Ge–Ge bond breaking in Ge(OGeH₃)₂(GeH₃)–GeH₃ by OH⁻ in aqueous medium, a molecular model of germanium covered by its native oxide, 3 further explicit waters, etchant at 1 mol/L, associative path
functional: B3LYP-D4/C-PCM
remark: this method missed its lab check; ωB97M-V's barriers for Ge and SiGe are far above those from measured etch rates
Gibbs free energy at 25 °C of the upper point relative to the lower point (points taken from the ωB97M-V barrier): 79.3 kJ mol⁻¹

NH₃-assisted hydrolysis of the Ge–Si bond in the SiGe cluster model GeH₂(OH)-SiH₃ in aqueous solution, 3 further explicit waters, etchant at 1 mol/L, direct path with no adduct
functional: B3LYP-D4/C-PCM
remark: this method missed its lab check; ωB97M-V's barriers for Ge and SiGe are far above those from measured etch rates
Gibbs free energy at 25 °C of the upper point relative to the lower point (points taken from the ωB97M-V barrier): 136.3 kJ mol⁻¹

aqueous Si–N bond cleavage in Si(NHSiH₃)(NH₂)₂-NHSiH₃ (Si3N4 cluster model) by H2O with the assistance of NH₃, 3 further explicit waters, etchant at 1 mol/L, associative path
functional: B3LYP-D4/C-PCM
remark: this method missed its lab check; ωB97M-V's Si-N barriers are far below those from measured etch rates
Gibbs free energy at 25 °C of the upper point relative to the lower point (points taken from the ωB97M-V barrier): 76.7 kJ mol⁻¹

the aqueous cleavage of the Mo-O bond of MoO2(OH)-OMoO2OH (a cluster model of MoO3) by HF2⁻, 3 further explicit waters, etchant at 1 mol/L, a path on which the metal first binds the new group
functional: B3LYP-D4/C-PCM
remark: this method missed its lab check; a lower path may exist; the metal has fewer neighbors than in many solids, so may react far more easily than its film; the metal may hold too few waters; ωB97M-V's barriers on metals are below measured ones; forms with a further bridge, which can be much lower, were left out
Gibbs free energy at 25 °C of the upper point relative to the lower point (points taken from the ωB97M-V barrier): 0.0 kJ mol⁻¹